| crystal | space group | system | functional | density of states within about 0.2 eV of the Fermi level [states/eV per atom] |
|---|---|---|---|---|
| zinc nitride | #69 | -3.6% axial strain in the [001] direction | MGGAC | 0.048 |